DFT results

| Compound | Space group | System | Theory | Remark | Result |
|---|---|---|---|---|---|
| BaTiO3-based perovskite alloy with 2 Nd on the Ba sublattice and 2 Al on the Ti sublattice per 8 formula units | - | monoclinic Cm, one special quasirandom structure, stress-free, pseudocubic axes a ≤ b ≤ c | PBEsol on r2SCAN+rVV10 geometries | not checked against measurements | ⟨Z*aa⟩ of Nd 4.30 e; bb component of the Born effective charge tensor averaged over Nd sites 4.09 e; mean cc component of the Born effective charge tensor of Nd 4.09 e; ⟨Z*aa⟩ of Ba 2.82 e; bb component of the Born effective charge tensor averaged over Ba sites 2.86 e; mean cc component of the Born effective charge tensor of Ba 2.86 e |
| m-hafnium oxide | - | pair made of C on the O site and Ca on the Hf site (CO–CaHf), energetically preferred configuration in each charge state | hybrid DFT (HSE06) | the supercell may bias an open shell's anisotropy; not checked against measurements | hydrostatic strain-induced shift in formation energy for charge state q = 0 at ΔV/V = -1.5% 205 meV; hydrostatic strain-induced shift in formation energy for charge state q = 0 at ΔV/V = +1.5% -184 meV; formation energy at -2% (001) biaxial strain relative to the unstrained crystal, q = 0 336 meV; formation energy at +2% (001) biaxial strain relative to the unstrained crystal, q = 0 -409 meV; formation energy change ΔE_form of the defect in charge state 0 (uniaxial stress ∥ [100], -1% strain) 124 meV; formation energy change ΔE_form of the defect in charge state 0 (uniaxial stress ∥ [100], +1% strain) -122 meV |
| TiRuP | P-62m | - | RPBE | not checked against measurements; the lattice has imaginary phonons at 295 K in one or more functionals | squared Drude plasma frequency (ħω_p)² along a 3.23 eV²; squared Drude plasma frequency (ħω_p)² along c 14.9 eV² |
| N vacancy with added H and F near the interface of Al2O3 on GaN(0001) | - | d = 1.5 Å into GaN, interface 1: Ga-polar GaN(0001)/Al2O3 | DFT (r2SCAN) | one site in one model; a metastable level in HSE06; its depth differs with its charge; the same calculation in HSE06 missed its lab check | thermodynamic charge-state transition energy (+3/+2) from the valence band top of GaN 1.80 eV; thermodynamic charge-state transition energy (+2/+1) from the valence band top of GaN 0.68 eV |